Calculated properties

Task: estimate the PBE0-D3(BJ)/SMD//B3LYP-D4 result for the Ga(OH)2(H2O)-PH2 + Cl2 reaction in water (Ga–P bond oxidation, cluster model of GaP) (3 further explicit waters, etchant at 1 mol/L, multistep oxidation) (remark: this method missed its lab check; no saddle was found, so a constrained structure stands in for it; includes the metal's uptake of water; the metal may hold too few waters).
Answer: Gibbs energy of the first transition state relative to the separated reactants (P-Cl forms and Cl-Cl breaks, 25 °C) 2.3 kJ/mol and Gibbs free energy of TS2 (P–Cl bond formation) relative to the separated reactants at 25 °C -206.9 kJ mol⁻¹

Task: estimate the ωB97M-V/SMD//B3LYP-D4 result for the oxidation of the Si–H bond in the SiGe cluster model Si(GeH3)F2–H by HO2⁻ in water (3 further explicit waters, etchant at 1 mol/L, multistep oxidation) (remark: this method missed its lab check; no saddle was found, so a constrained structure stands in for it).
Answer: activation free energy from the separated reactants to the first transition state (Si–O bond formation) at 25 °C 25.7 kJ mol⁻¹

Q: What does LC-ωPBE-D3(BJ)/SMD//B3LYP-D4 give for Ge–Ge bond rupture on OH⁻ attack in aqueous medium (germanium represented by the cluster GeF3–GeH3) (3 further explicit waters, etchant at 1 mol/L, associative path) (remark: this method missed its lab check; no saddle was found, so a constrained structure stands in for it)?
A: The Gibbs free energy difference ΔG at 25 °C of transition state 1 (Ge-O formation accompanied by H transfer) with respect to the sum of the isolated reactants is 38.6 kJ mol⁻¹.

Task: estimate the PBE0-D3(BJ)/SMD//B3LYP-D4 result for the aqueous cleavage of the Si-O bond of Si(CH=CH2)(OH)2-OSiH3 (a cluster model of a low-k film or a silane's monolayer) by water (3 further explicit waters, in pure water, associative path) (remark: this method missed its lab check; in ωB97M-V/SMD it lies below a neighboring minimum, so is no barrier from that side).
Answer: free energy of activation from the separated reactants to the first transition state at 25 °C (Si–O bond formation with 2 hydrogen transfers) 87.5 kJ mol⁻¹ and free-energy change from the separated reactants to the second transition state (Si–O bond scission accompanied by hydrogen transfer) at 25 °C 87.6 kJ mol⁻¹

Q: What does LC-ωPBE-D3(BJ)/SMD//B3LYP-D4 give for the aqueous cleavage of the Si-H bond of Si(OSiH3)(SiH3)2-H (a cluster model of silicon's native oxide) by water (3 further explicit waters, in pure water, associative path) (remark: this method missed its lab check; in ωB97M-V/SMD it lies below a neighboring minimum, so is no barrier from that side)?
A: The free energy of activation from the separated reactants to the first transition state at 25 °C (Si–O bond formation with 2 hydrogen transfers) is 87.9 kJ mol⁻¹.

Task: estimate the ωB97M-V/C-PCM//B3LYP-D4 result for aqueous-phase Zr–O bond scission in the ZrO2 cluster model Zr(OH)3-OZr(OH)3 by HO2⁻ without O–O cleavage in the anion (3 further explicit waters, etchant at 1 mol/L, a path on which the metal first binds the new group) (remark: this method missed its lab check; no saddle was found, so a constrained structure stands in for it; includes the metal's uptake of water; the metal may hold too few waters; forms with a further bridge, which can be much lower, were left out).
Answer: activation free energy from the separated reactants to the first transition state (Zr–O bond formation) at 25 °C -104.7 kJ mol⁻¹

Q: What does ωB97M-V/C-PCM//B3LYP-D4 give for Si–O bond cleavage in Si(OH)3-OSiH3 (a cluster model of SiO2) by H2O2 in aqueous solution with the reagent's O–O bond left intact (3 further explicit waters, etchant at 1 mol/L, associative path) (remark: this method missed its lab check; in ωB97M-V/SMD it lies below a neighboring minimum, so is no barrier from that side)?
A: The Gibbs free energy difference ΔG at 25 °C of transition state 1 (Si-O formation accompanied by H transfer) with respect to the sum of the isolated reactants is 70.2 kJ mol⁻¹.

Task: estimate the r2SCAN-D4/SMD//B3LYP-D4 result for Si-H oxidation of Si(OH)F2-H by H2O2(aq) (3 further explicit waters, etchant at 1 mol/L, multistep oxidation) (remark: this method missed its lab check; in ωB97M-V/SMD it lies below a neighboring minimum, so is no barrier from that side).
Answer: Gibbs free energy difference ΔG at 25 °C of transition state 1 (Si-O formation accompanied by H transfer) with respect to the sum of the isolated reactants 31.6 kJ mol⁻¹